{"formula": "crystalline NbN gate electrode on a-HfSiO4, with 4.5 interfacial O atoms per nm²", "xc": "r2SCAN", "remark": "a learned potential made the glass; this method failed its lab check", "EWF [eV]": 5.069}
{"formula": "crystalline TiWC2 on amorphous HfO2 with 7 O/nm² between them", "xc": "r2SCAN", "remark": "a learned potential made the glass; this method failed its lab check", "EWF [eV]": 4.185}
{"formula": "largely disordered Lu gate electrode on a-HfSiO4, with 7 interfacial O atoms per nm²", "xc": "r2SCAN", "remark": "a learned potential made the glass; this method failed its lab check", "EWF [eV]": 3.533}
{"formula": "Ru gate electrode on a-HfO2", "xc": "r2SCAN", "remark": "a learned potential made the glass; this method failed a lab check: effective work function on HfO₂", "EWF [eV]": 4.468}
{"formula": "crystalline HfScN2 on amorphous Al2O3 with 2 O/nm² between them", "xc": "r2SCAN", "remark": "a learned potential made the glass; this method failed its lab check", "EWF [eV]": 3.934}
{"formula": "Bi3Tl gate electrode on a-HfO2", "xc": "r2SCAN", "remark": "a learned potential made the glass; this method failed a lab check: effective work function on HfO₂", "EWF [eV]": 4.198}
{"formula": "AlNi gate electrode on a-HfSiO4", "xc": "r2SCAN", "remark": "a learned potential made the glass; this method failed a lab check: effective work function on HfO₂", "EWF [eV]": 4.121}
{"formula": "BaTi on amorphous ZrO2", "xc": "r2SCAN", "remark": "a learned potential made the glass; this method failed a lab check: effective work function on HfO₂", "EWF [eV]": 3.554}
{"formula": "In3Au on amorphous ZrO2", "xc": "r2SCAN", "remark": "a learned potential made the glass; this method failed a lab check: effective work function on HfO₂", "EWF [eV]": 3.983}
{"formula": "crystalline TiZrN2 on amorphous ZrO2 with 7 O/nm² between them", "xc": "r2SCAN", "remark": "a learned potential made the glass; this method failed its lab check", "EWF [eV]": 4.565}
{"formula": "In3Zr on amorphous Al2O3", "xc": "r2SCAN", "remark": "a learned potential made the glass; this method failed a lab check: effective work function on HfO₂", "EWF [eV]": 3.971}
{"formula": "crystalline Ti3TaC4 gate electrode on a-ZrO2, with 7 interfacial O atoms per nm²", "xc": "r2SCAN", "remark": "a learned potential made the glass; this method failed its lab check", "EWF [eV]": 3.779}
{"formula": "crystalline W3Ir gate electrode on a-ZrO2, with 4.5 interfacial O atoms per nm²", "xc": "r2SCAN", "remark": "a learned potential made the glass; this method failed its lab check", "EWF [eV]": 4.557}
{"formula": "Mn gate electrode on a-Al2O3", "xc": "r2SCAN", "remark": "a learned potential made the glass; this method failed a lab check: effective work function on HfO₂", "EWF [eV]": 4.235}
{"formula": "crystalline Hf3TiC4 gate electrode on a-Al2O3", "xc": "r2SCAN", "remark": "a learned potential made the glass; this method failed its lab check", "EWF [eV]": 4.681}
{"formula": "W3Bi gate electrode on a-HfO2", "xc": "r2SCAN", "remark": "a learned potential made the glass; this method failed a lab check: effective work function on HfO₂", "EWF [eV]": 4.206}
{"formula": "largely disordered Sr3Be gate electrode on a-HfO2, with 7 interfacial O atoms per nm²", "xc": "r2SCAN", "remark": "a learned potential made the glass; this method failed its lab check", "EWF [eV]": 3.204}
{"formula": "BaCa on amorphous SiO2", "xc": "r2SCAN", "remark": "a learned potential made the glass", "EWF [eV]": 2.831, "Φm,vac (separated metal slab) [eV]": 2.432}
{"formula": "crystalline Nb3Be gate electrode on a-HfO2, with 7 interfacial O atoms per nm²", "xc": "r2SCAN", "remark": "a learned potential made the glass; this method failed its lab check", "EWF [eV]": 3.817}
{"formula": "NbSi3 on amorphous HfO2", "xc": "r2SCAN", "remark": "a learned potential made the glass; this method failed a lab check: effective work function on HfO₂", "EWF [eV]": 3.687}
{"formula": "crystalline V3Ta on amorphous Al2O3 with 7 O/nm² between them", "xc": "r2SCAN", "remark": "a learned potential made the glass; this method failed its lab check", "EWF [eV]": 4.223}
{"formula": "AlNi gate electrode on a-SiO2", "xc": "r2SCAN", "remark": "a learned potential made the glass", "EWF [eV]": 4.112, "Φm,vac (separated metal slab) [eV]": 4.335, "unrelaxed W_sep [J m-2]": 0.669}
{"formula": "Sb3Tl gate electrode on a-SiO2", "xc": "r2SCAN", "remark": "a learned potential made the glass", "EWF [eV]": 3.929, "Φm,vac (separated metal slab) [eV]": 3.773, "unrelaxed W_sep [J m-2]": 0.141}
{"formula": "crystalline TaVN2 gate electrode on a-HfO2", "xc": "r2SCAN", "remark": "a learned potential made the glass; this method failed its lab check", "EWF [eV]": 3.775}
{"formula": "crystalline Ti3MoN4 gate electrode on a-HfO2, with 7 interfacial O atoms per nm²", "xc": "r2SCAN", "remark": "a learned potential made the glass; this method failed its lab check", "EWF [eV]": 5.642}
{"formula": "Ta3Sn gate electrode on a-Al2O3", "xc": "r2SCAN", "remark": "a learned potential made the glass; this method failed a lab check: effective work function on HfO₂", "EWF [eV]": 4.324}
{"formula": "crystalline ZrN on amorphous ZrO2", "xc": "r2SCAN", "remark": "a learned potential made the glass; this method failed its lab check", "EWF [eV]": 3.411}
{"formula": "crystalline Hf3WN4 gate electrode on a-ZrO2, with 7 interfacial O atoms per nm²", "xc": "r2SCAN", "remark": "a learned potential made the glass; this method failed its lab check", "EWF [eV]": 4.102}
{"formula": "crystalline Ag3Ti gate electrode on a-ZrO2, with 4.5 interfacial O atoms per nm²", "xc": "r2SCAN", "remark": "a learned potential made the glass; this method failed its lab check", "EWF [eV]": 4.136}
{"formula": "crystalline CuMo gate electrode on a-ZrO2", "xc": "r2SCAN", "remark": "a learned potential made the glass; this method failed its lab check", "EWF [eV]": 3.911}
{"formula": "crystalline TaZr gate electrode on a-ZrO2, with 4.5 interfacial O atoms per nm²", "xc": "r2SCAN", "remark": "a learned potential made the glass; this method failed its lab check", "EWF [eV]": 3.598}
{"formula": "crystalline HfWC2 on amorphous Al2O3 with 2 O/nm² between them", "xc": "r2SCAN", "remark": "a learned potential made the glass; this method failed its lab check", "EWF [eV]": 4.787}